Relaxed structures from a DFT study of BCl3 adsorbed on bare amorphous Al2O3

They can include metastable forms and reference structures, such as a clean host or a free molecule. Learned potentials proposed many of the starting structures, and made any amorphous part.

A slab (Al36BCl3H6O57), relaxed in r2SCAN+rVV10 with the first 52 atoms held:
103
Lattice="10.3634 0 0 -0.0736 10.699 0 0 0 31" pbc="T T F"
H 0.559 4.656 5
H 9.607 0.713 5.199
H 5.632 10.403 5.731
O 0.467 5.129 5.829
O 9.748 10.666 5.761
H 9.216 6.821 6.071
O 5.081 10.394 6.52
H 5.85 3.325 6.611
H 1.074 0.032 6.696
O 8.667 6.339 6.703
O 9.895 2.857 6.856
O 7.309 9.059 6.923
O 7.394 1.112 7.008
O 5.21 2.731 7.013
O 2.407 3.369 7.13
Al 9.449 4.684 7.081
Al 1.776 5.05 7.104
O 2.843 6.349 7.106
Al 8.641 10.293 7.097
O 1.708 0.529 7.281
Al 1.059 2.227 7.485
Al 5.694 1.061 7.626
O 7.882 4.029 7.639
O 9.609 8.793 7.656
Al 8.473 2.212 7.85
Al 5.698 9.097 7.78
Al 8.071 7.673 7.858
O 3.776 9.044 8.201
Al 3.864 3.176 8.336
O 0.419 4.942 8.326
O 9.387 0.712 8.424
Al 3.141 7.388 8.432
O 4.031 1.361 8.509
O 6.329 7.542 8.528
Al 2.936 10.63 8.5
O 5.972 10.427 8.972
Al 6.879 4.149 9.114
O 0.801 2.328 9.245
O 5.134 4.168 9.174
Al 10.305 8.272 9.16
O 1.593 7.613 9.329
O 9.011 7.104 9.36
O 7.605 2.534 9.503
O 2.728 4.054 9.619
Al 0.226 0.58 9.739
O 4.096 6.629 9.674
Al 0.954 4.024 9.782
O 1.936 10.629 9.955
O 7.274 5.504 10.122
Al 5.875 6.843 10.183
O 9.971 9.604 10.252
Al 4.009 4.947 10.604
Al 5.861 10.108 10.681
Al 8.933 6.046 10.763
O 10.116 4.642 10.937
Al 8.103 1.815 10.984
Al 1.854 7.17 11.053
O 9.77 1.321 11.186
O 6.258 8.397 11.171
O 7.258 0.344 11.425
O 0.124 7.323 11.46
O 2.49 5.603 11.616
O 5.235 5.932 11.635
O 4.387 10.551 11.589
Al 2.492 10.339 11.709
O 4.438 3.542 11.861
Al 10.104 8.975 11.904
O 2.571 8.481 11.981
O 2.258 1.444 12.31
O 7.524 2.713 12.454
O 8.504 5.844 12.481
O 0.785 10.223 12.569
Al 0.457 1.273 12.68
O 8.559 9.022 12.739
Al 9.88 4.674 12.796
Al 6.92 8.363 12.837
Al 3.424 2.546 12.906
Al 5.887 3.257 12.916
O 0.02 2.966 13.039
Al 7.889 10.625 13.041
Al 4.874 0.02 13.375
Al 2.4 5.444 13.369
Al 5.207 6.07 13.356
O 4.942 1.8 13.57
O 0.714 5.624 13.627
O 6.368 9.935 13.607
Al 8.808 2.652 13.805
Al 2.733 8.332 13.825
O 9.072 0.942 13.866
O 6.098 4.656 13.937
O 3.602 6.646 13.887
O 6.506 7.101 13.889
O 2.799 3.826 14.042
O 3.515 9.843 14.038
Al 7.806 5.764 14.182
O 8.717 4.227 14.389
O 1.298 7.993 14.683
Al 0.21 6.716 14.946
O 8.901 6.737 15.15
B 2.539 3.541 15.46
Cl 1.528 2.007 15.621
Cl 1.516 5.083 16.325
Cl 4.056 3.463 16.436

A slab (Al36BCl3H6O57), relaxed in r2SCAN+rVV10 with the first 52 atoms held:
103
Lattice="10.3634 0 0 -0.0736 10.699 0 0 0 31" pbc="T T F"
H 0.559 4.656 5
H 9.607 0.713 5.199
H 5.632 10.403 5.731
O 0.467 5.129 5.829
O 9.748 10.666 5.761
H 9.216 6.821 6.071
O 5.081 10.394 6.52
H 5.85 3.325 6.611
H 1.074 0.032 6.696
O 8.667 6.339 6.703
O 9.895 2.857 6.856
O 7.309 9.059 6.923
O 7.394 1.112 7.008
O 5.21 2.731 7.013
O 2.407 3.369 7.13
Al 9.449 4.684 7.081
Al 1.776 5.05 7.104
O 2.843 6.349 7.106
Al 8.641 10.293 7.097
O 1.708 0.529 7.281
Al 1.059 2.227 7.485
Al 5.694 1.061 7.626
O 7.882 4.029 7.639
O 9.609 8.793 7.656
Al 8.473 2.212 7.85
Al 5.698 9.097 7.78
Al 8.071 7.673 7.858
O 3.776 9.044 8.201
Al 3.864 3.176 8.336
O 0.419 4.942 8.326
O 9.387 0.712 8.424
Al 3.141 7.388 8.432
O 4.031 1.361 8.509
O 6.329 7.542 8.528
Al 2.936 10.63 8.5
O 5.972 10.427 8.972
Al 6.879 4.149 9.114
O 0.801 2.328 9.245
O 5.134 4.168 9.174
Al 10.305 8.272 9.16
O 1.593 7.613 9.329
O 9.011 7.104 9.36
O 7.605 2.534 9.503
O 2.728 4.054 9.619
Al 0.226 0.58 9.739
O 4.096 6.629 9.674
Al 0.954 4.024 9.782
O 1.936 10.629 9.955
O 7.274 5.504 10.122
Al 5.875 6.843 10.183
O 9.971 9.604 10.252
Al 4.009 4.947 10.604
Al 5.889 10.119 10.676
Al 8.964 6.047 10.779
Al 8.098 1.834 10.999
O 10.146 4.613 11.007
Al 1.828 7.171 11.043
O 6.289 8.397 11.134
O 9.779 1.385 11.174
O 7.251 0.373 11.486
O 0.095 7.326 11.469
O 4.401 10.546 11.539
O 2.453 5.628 11.627
O 4.579 3.472 11.678
O 5.203 5.961 11.655
Al 2.525 10.368 11.685
O 2.541 8.525 11.893
Al 10.119 9.002 11.957
O 2.342 1.512 12.204
O 7.59 2.813 12.417
Al 0.598 1.389 12.512
O 8.538 5.842 12.514
O 0.771 10.337 12.534
Al 3.498 2.637 12.82
Al 5.916 3.243 12.824
Al 6.904 8.337 12.796
O 8.543 9.045 12.789
Al 9.908 4.645 12.885
Al 7.788 10.618 13.149
O -0.004 2.884 13.206
Al 4.842 0.038 13.319
Al 2.382 5.392 13.399
Al 5.089 6.068 13.373
O 5 1.8 13.503
O 6.264 9.839 13.586
Al 2.647 8.39 13.712
O 3.011 3.894 13.846
O 0.702 5.565 13.837
O 6.478 7.06 13.848
Al 8.731 2.635 13.89
O 6.062 4.641 13.887
O 3.509 6.736 13.896
O 3.39 9.936 13.914
Al 7.643 5.628 14.052
O 8.645 0.977 14.195
O 1.052 8.17 14.299
O 8.691 4.253 14.437
Al 0.275 6.838 15.013
O 8.791 6.82 15.122
B 8.16 7.365 16.193
Cl 8.565 8.955 16.775
Cl 6.865 6.432 16.945
Cl 0.909 6.292 16.956
